First-principles data

r²SCAN+rVV10 run on beryllium sulfide (100) grown on Ag2SiS3(001) finished: work of separation (WoS) = 1.09 J/m2, shortest nearest-neighbour distance across the interface = 2.04 angstrom, potential step due to the interface dipole = 0.32 eV
r²SCAN+rVV10 run on Si-ended lanthanum oxyorthosilicate (010) (X1 oxyorthosilicate structure)/rhodium(111) interface (remark: this method failed a lab check: a work of adhesion's change between two substrates) finished: interfacial cleavage energy = 1.15 J/m2, work of adhesion (capped at twice the metal surface energy) = 1.15 J/m2, contact angle θ = 125 deg
r²SCAN+rVV10 run on Au(111) on TiSi(210) (FeB structure) finished: interfacial cleavage energy = 2.25 J/m2, work of adhesion (capped at twice the metal surface energy) = 2.25 J/m2, contact angle θ = 33 deg, metal–substrate distance = 1.98 angstrom
r²SCAN+rVV10 run on fcc cobalt(100) grown on tantalum carbide (100) finished: work of separation (WoS) = 2.97 J/m2, shortest nearest-neighbour distance across the interface = 1.99 angstrom, contact potential difference = 0.82 eV
r²SCAN+rVV10 run on titanium monoboride (001) grown on SrCuAs(10-10) (remark: this method failed a lab check: work of separation) finished: work of separation (WoS) = 2.33 J/m2
r²SCAN+rVV10 run on copper indium diselenide (110) grown on AlInAs2(112) [zincblende (110)], coincidence cell 2 finished: interfacial separation energy per unit area = 1.33 J/m2, smallest atom-to-atom distance between the two slabs = 2.35 angstrom, interface dipole barrier = 0.11 eV
r²SCAN+rVV10 run on P-3m1 PdTe2(0001) on Pnnm RuAs2(010) (remark: this method failed a lab check: work of separation) finished: work of separation (WoS) = 0.80 J/m2
r²SCAN+rVV10 run on C-ended tungsten carbide (0001) (tungsten carbide structure)/silver(001) interface finished: interfacial cleavage energy = 2.80 J/m2, work of adhesion (capped at twice the metal surface energy) = 2.59 J/m2, contact angle θ = 0 deg, metal–substrate distance = 1.69 angstrom
r²SCAN+rVV10 run on nickel germanide (011) (MnP structure)/ruthenium(0001) interface (remark: this method failed its lab check) finished: interfacial cleavage energy = 3.21 J/m2, work of adhesion (capped at twice the metal surface energy) = 3.21 J/m2, contact angle θ = 91 deg
r²SCAN+rVV10 run on RbHgF3(110) grown on copper aluminum disulfide (110) finished: work of separation (WoS) = 1.33 J/m2, shortest nearest-neighbour distance across the interface = 1.70 angstrom, potential step due to the interface dipole = -0.40 eV
r²SCAN+rVV10 run on silver metasilicate (001) grown on aluminum phosphide (110) finished: work of separation (WoS) = 2.06 J/m2, shortest nearest-neighbour distance across the interface = 1.75 angstrom, potential step due to the interface dipole = 0.34 eV
r²SCAN+rVV10 run on beryllium(0001) grown on copper aluminum diselenide (110) (remark: this method failed a lab check: work of separation) finished: work of separation (WoS) = 0.83 J/m2
r²SCAN+rVV10 run on rhombohedral alumina(0001) grown on RbNdS2(0001) finished: work of separation (WoS) = 0.46 J/m2, shortest nearest-neighbour distance across the interface = 2.47 angstrom, potential step due to the interface dipole = 2.88 eV
r²SCAN+rVV10 run on AgScSe2(10-10) grown on lithium oxide (111) finished: work of separation (WoS) = 0.27 J/m2, shortest nearest-neighbour distance across the interface = 2.72 angstrom, potential step due to the interface dipole = 0.72 eV
r²SCAN+rVV10 run on P41212 TeO2(101) on F-43m SiC(110) finished: work of separation (WoS) = 2.15 J/m2, shortest nearest-neighbour distance across the interface = 1.65 angstrom, potential step due to the interface dipole = -0.91 eV
r²SCAN+rVV10 run on lanthanum oxybromide (001) (matlockite structure)/palladium(111) interface (remark: this method failed a lab check: a work of adhesion's change between two substrates) finished: interfacial cleavage energy = 0.71 J/m2, work of adhesion (capped at twice the metal surface energy) = 0.71 J/m2, contact angle θ = 129 deg
r²SCAN+rVV10 run on aluminum nitride (10-10) grown on Cu2CdSiS4(110) finished: work of separation (WoS) = 0.91 J/m2, shortest nearest-neighbour distance across the interface = 1.97 angstrom, potential step due to the interface dipole = -0.69 eV
r²SCAN+rVV10 run on tungsten trioxide (001) grown on lanthanum disilicate (011) finished: work of separation (WoS) = 0.44 J/m2, shortest nearest-neighbour distance across the interface = 2.50 angstrom, potential step due to the interface dipole = 2.06 eV
r²SCAN+rVV10 run on trigonal lanthanum oxide (01-11) grown on NaInSe2(10-11) finished: work of separation (WoS) = 0.71 J/m2, shortest nearest-neighbour distance across the interface = 2.54 angstrom, potential step due to the interface dipole = -0.12 eV
r²SCAN+rVV10 run on indium(I) bromide (010) grown on barium sulfide (100) finished: work of separation (WoS) = 0.45 J/m2, shortest nearest-neighbour distance across the interface = 3.03 angstrom, potential step due to the interface dipole = 0.94 eV
r²SCAN+rVV10 run on Ru-ended ruthenium monosilicide (111) (caesium chloride structure)/nickel(111) interface (remark: this method failed its lab check) finished: interfacial cleavage energy = 3.60 J/m2, work of adhesion (capped at twice the metal surface energy) = 3.60 J/m2, contact angle θ = 63 deg
r²SCAN+rVV10 run on titanium nitride (100) grown on cadmium diphosphide (100) (remark: this method failed a lab check: work of separation) finished: work of separation (WoS) = 0.70 J/m2
r²SCAN+rVV10 run on Fm-3m HfO2(111) on P-3m1 HfS2(0001) finished: work of separation (WoS) = 0.45 J/m2, shortest nearest-neighbour distance across the interface = 3.24 angstrom, potential step due to the interface dipole = 0.71 eV
r²SCAN+rVV10 run on titanium disulfide (0001) grown on manganese phosphorus trisulfide (001) finished: work of separation (WoS) = 0.32 J/m2, shortest nearest-neighbour distance across the interface = 3.63 angstrom, potential step due to the interface dipole = 0.25 eV
r²SCAN+rVV10 run on Pmc21 ScAlN2(010) [wurtzite (10-10)] on I-42m Zr3GeO8(001) finished: work of separation (WoS) = 2.07 J/m2, shortest nearest-neighbour distance across the interface = 2.05 angstrom, potential step due to the interface dipole = -2.06 eV
r²SCAN+rVV10 run on tantalum iridium telluride (001) grown on tungsten disilicide (001) finished: work of separation (WoS) = 0.78 J/m2, shortest nearest-neighbour distance across the interface = 2.63 angstrom, contact potential difference = -0.12 eV
r²SCAN+rVV10 run on I4/m Nb5Te4(100) on Pnma Sr3SiO(100) (remark: this method failed a lab check: work of separation) finished: work of separation (WoS) = 0.54 J/m2
r²SCAN+rVV10 run on Pt3Sn(111) on VN(001) (rock salt structure) finished: interfacial cleavage energy = 1.83 J/m2, work of adhesion (capped at twice the metal surface energy) = 1.83 J/m2, contact angle θ = 86 deg, metal–substrate distance = 2.27 angstrom
r²SCAN+rVV10 run on scandium disilicate (111) (thortveitite structure)/bismuth(0001) interface (remark: this method failed a lab check: a work of adhesion's change between two substrates) finished: interfacial cleavage energy = 0.31 J/m2, work of adhesion (capped at twice the metal surface energy) = 0.31 J/m2, contact angle θ = 90 deg
r²SCAN+rVV10 run on P63mc CdSe(10-10) on Pmn21 Te2SO7(010) finished: work of separation (WoS) = 0.13 J/m2, shortest nearest-neighbour distance across the interface = 3.13 angstrom, potential step due to the interface dipole = 0.20 eV
r²SCAN+rVV10 run on I4/mmm NbPd3(112) on Pca21 HfO2(210) (remark: this method failed a lab check: work of separation) finished: work of separation (WoS) = 2.23 J/m2
r²SCAN+rVV10 run on trititanium aluminide (0001) grown on Ba2TiSi2O8(100) (remark: this method failed a lab check: work of separation) finished: work of separation (WoS) = 1.47 J/m2